{"compound": "orthorhombic TaReSi", "space_group": "Ima2, #46", "system": "(100) plane strained biaxially by +1%", "method": "DFT (r2SCAN)", "strain normal to the (100) plane [%]": -1.241}